Calculated properties

r2SCAN+U gives FeNbO4 (Pbcn) an elastic shear modulus of 80 GPa and an E of 211 GPa.